DFT results

ωB97M-V//ωB97X-D3(BJ) run on gaseous Ni(CO)3(thf), name: tricarbonyl(tetrahydrofuran)nickel (remark: not checked against measurements; the double hybrid and the other functionals disagree) finished: vertical ionization energy = 7.26 eV, adiabatic ionization energy = 6.47 eV
DFT-HSE06 run on InGaZnO4 [P2/m], Zn on Ga's site next to Zn on Ga's site, Ga and Zn ordered in rows, charge +1, spin 3/2, about Cs symmetry, nucleus: O with 1 Ga at 1.92 Å and 2 Zn at 2.04 to 2.07 Å, 3.48 Å from the atom with the most spin, mean of 2 alike finished: net p spin on the atom (in its PAW sphere) = 0.614 electrons
DFT-r2SCAN run on amorphous Ga-Zn mixed oxide with a molar Ga-to-Zn ratio of 5:1, Ga atom (neighbours O at 1.86, 1.87, 1.88 and 1.89 Å; nearest metal Ga at 3.00 Å; 2.06 Å from the defect) at an O vacancy (charge +1; the missing O was bonded to 3 Ga; nearest metals Ga at 1.7 Å, Ga at 1.9 Å, Ga at 2.1 Å, Ga at 2.8 Å and Zn at 3.1 Å) (remark: not checked against measurements; a learned potential made the glass; this method's Ga and In couplings were 30 to 70% too small in two measured radicals; the isotropic part lacks core polarization; this form is never the stable one in HSE06) finished: isotropic ⁶⁹Ga hyperfine coupling = 60.6 MHz, principal ⁶⁹Ga hyperfine value (smallest in size) = 56.5 MHz, principal ⁶⁹Ga hyperfine value (middle in size) = 57.0 MHz, principal ⁶⁹Ga hyperfine value (largest in size) = 68.3 MHz
r²SCAN+rVV10 run on isolated Pt atom on a suspended pristine 1H-MoS2 monolayer (remark: this method missed its lab check) finished: binding energy (at its deepest site, against the free atom, positive if bound) = 3.12 eV, energy relative to the free atom (at the transition state for passing through) = 1.50 eV, energy relative to bulk Pt (at its deepest site) = 2.99 eV, energy relative to bulk Pt (at the transition state for passing through) = 7.61 eV
a collision-limit estimate on r²SCAN-D4//PBE0-D3(BJ) run on gas-phase reaction Mo(CO)5(PMe3) → Mo(CO)5 + PMe3 (remark: not checked against measurements) finished: log10 of an upper bound on the high-pressure rate constant in s⁻¹ (200 °C) = -3.2, log10 of an upper bound on the high-pressure rate constant in s⁻¹ (300 °C) = 0.5, log10 of an upper bound on the high-pressure rate constant in s⁻¹ (400 °C) = 3.1
DFT-HSE06 run on monoclinic Ga2O3, C in an interstitial position, total spin moment of 1 μB in the +1 charge state and 0 μB in the 0 charge state, with a metastable structure in the +1 charge state (remark: one charge is never the lowest (negative U); the host also self-traps holes; such barriers missed their lab check, and real ones can be far lower) finished: classical capture barrier from the configuration-coordinate curves (hole capture at charge 0) = 0.69 eV, Marcus capture barrier (hole capture at charge 0) = 0.49 eV
DFT-r2SCAN run on Ge at the Σ5 (001) twist grain boundary in bcc Mo, substituting on the most compressed Mo site, one solute atom per 0.99 nm² (remark: this method missed its lab check) finished: segregation energy from a substitutional site in bulk Mo (negative if bound) = -0.54 eV
r²SCAN-D4//ωB97X-D3(BJ) run on abstraction reaction MoCl5 + H → MoCl4 + HCl in the gas phase (remark: the same calculation in ωB97M-V missed its lab check on transition metals' reaction enthalpies) finished: reaction enthalpy at 298 K = -224.1 kJ/mol
RPBE run on Mo replacing Si at the coincidence heterointerface of the tetragonal polymorph of MoSi2, (110) face, and the Ta-terminated (0001) face of WC-prototype TaN, one antisite in an interface area of 0.71 nm², surface-cell ratio 4:9, relative rotation 0.1°, mismatch accommodated in TaN (2.8%, 2.5%) (remark: the same calculation in r2SCAN missed its lab check; an idealized interface, with no sites tried inside the TaN; the conductor would break within itself first) finished: Rice-Wang change in the work of separation per antisite atom (negative if embrittling) (antisite atom on the TaN fracture surface) = 1.19 eV
DFT-HSE06 run on C [Fd-3m], Mg on C's site, charge 0, spin 1, about C3v symmetry, nucleus: Mg with 12 C at 1.83 to 2.56 Å, part of the defect, 1.86 Å from the atom with the most spin (remark: the isotropic part lacks core polarization) finished: isotropic ²⁵Mg hyperfine coupling a = 12.5 MHz, axial ²⁵Mg hyperfine coupling b (A∥ = a + 2b) = 3.83 MHz
rev-vdW-DF2//r²SCAN+rVV10 run on hydroxylated monoclinic ZrO2(-111), with 4.5 bridging OH per nm², HfCl4 adsorbed on a full inhibitor layer of butanethiol (bound by BuSH + OH* → C4H9S* + H2O; 3.0 per nm²), 1.33 nm² cell (remark: not checked against measurements) finished: molecular adsorption energy (negative if bound) = -2.16 eV
transition-state theory on rev-vdW-DF2//r²SCAN+rVV10 run on amorphous Al2O3 with 7.2 OH per 100 Å² of surface, reaction MoCl5 → MoCl4* + Cl* at a full inhibitor layer of trichloro(propyl)silane (bound by Si(nPr)Cl3 + H* → SiC3H7Cl2* + HCl; 2.7 per nm²), less one molecule per cell,, at a gas pressure of 10 Pa, in a 1.11 nm² simulation cell (remark: not checked against measurements; one patch of a glass that a learned potential made; the slab has a lower form; with estimated vibrations) finished: log10 of the rate constant of the reaction from the adsorbed state in s⁻¹ (400 °C) = 2.4